| crystal | symmetry | case | functional | remark | result |
|---|---|---|---|---|---|
| monoclinic Li5CuO4 | C2/m, #12 | - | PBEsol | - | Θ_D (elastic) 624.7 K |
| rhombohedral AuCuBr6 | R-3, #148 | - | r2SCAN | - | formation enthalpy -0.3 eV/atom |
| tetragonal YCr2Ga2C | P4/mmm, #123 | - | PET-OMat-S (machine-learned potential) | without LO-TO splitting | maximum zone-center phonon frequency (no LO-TO splitting) 606 cm⁻¹ |
| trigonal CaBe2As2 | P-3m1, #164 | - | HSE06 | - | theoretical energy gap 1.3 eV |
| triclinic TlHSe | P-1, #2 | - | rVV10 | - | volume per atom 26 Å³ per atom |
| orthorhombic Ga3NP2 | Imm2, #44 | (001) plane strained biaxially by +0.8% | PBEsol | - | volume per atom 17 Å³ per atom |
| monoclinic CaFeS2O8 | C2/m, #12 | - | HSE06 | - | mean Fe-site bond distance (CN = 6) 2.147 Å |
| In3AlN3P | P3m1 | - | PBEsol | - | formation enthalpy -0.2 eV/atom |
| trigonal FeCo4Ni | P3m1, #156 | - | r2SCAN | - | mean density of states in a window of roughly ±0.2 eV centred on E_F 0.752 states/eV per atom; spin polarization near the Fermi level -66.05 %; largest on-site spin moment 2.837 Bohr magnetons |
| CaTaO3 | Imma | - | PBEsol | - | formation enthalpy -2.9 eV/atom |
| tetragonal ordered Sn0.5Ge0.5Se2 | P-42c, #112 | - | PBEsol | - | formation enthalpy -0.2 eV/atom |
| cubic Ir3Rh | Pm-3m, #221 | - | LDA | - | lowest ω_opt(Γ) (< 0 if imaginary) 146.3 cm⁻¹ |
| orthorhombic ordered Cd0.75Zn0.25Se | Amm2, #38 | under +1.2% shear between [010] and [100] | PET-OMat-S (machine-learned potential) | - | lowest ω_opt(Γ) (< 0 if imaginary) 35.10 cm⁻¹ |
| cubic LiScIrP | F-43m, #216 | - | MS2 | - | volume per atom 14 Å³ per atom |
| hexagonal Mg2HfZn6 | P6/mmm, #191 | - | vdW-DF | - | mean density of states in a window of roughly ±0.2 eV centred on E_F 0.439 states/eV per atom |
| monoclinic CrMoAu10 | C2/m, #12 | - | HISS | - | mean density of states in a window of roughly ±0.4 eV centred on E_F 0.271 states/eV per atom; spin polarization near the Fermi level 11.45 %; largest on-site spin moment 4.290 Bohr magnetons |
| monoclinic KC2O2 | C2/m, #12 | - | PBEsol | - | formation enthalpy -1.1 eV/atom |
| Hg4S2SeTe | Cm | - | AM05 | doubtful: it includes the strain energy of another functional's geometry | formation enthalpy -0.1 eV/atom |
| PdCoO2 delafossite | - | +1.6% biaxial (10-10) strain at constant perpendicular cell length | PET-OMat-S (machine-learned potential) | - | energy relative to the unstrained structure 7.713 meV atom⁻¹; mean in-plane stress σ_∥ (positive = tensile) 7.215 GPa |
| BaNa2La | P4/mmm | on the lattice of BaCa2La | MS1 | - | mean density of states in a window of roughly ±0.2 eV centred on E_F 1.814 states/eV per atom; mean Fermi velocity ⟨v_F⟩ 2.184 10⁵ m/s |
| cubic LaAu4In | F-43m, #216 | - | PBEsol | - | volume per atom 21 Å³ per atom |
| A15 V3As | - | - | HISS | without LO-TO splitting | maximum zone-center phonon frequency (no LO-TO splitting) 314 cm⁻¹ |
| orthorhombic WP2 | Cmc21, #36 | (100) plane strained biaxially by +1% | PBEsol | - | mean density of states in a window of roughly ±0.2 eV centred on E_F 0.180 states/eV per atom; energy relative to the unstrained structure 3.932 meV atom⁻¹; mean in-plane stress σ_∥ (positive = tensile) 4.279 GPa |
| trigonal BaMgBiH | P3m1, #156 | - | r2SCAN | - | theoretical energy gap 1.9 eV |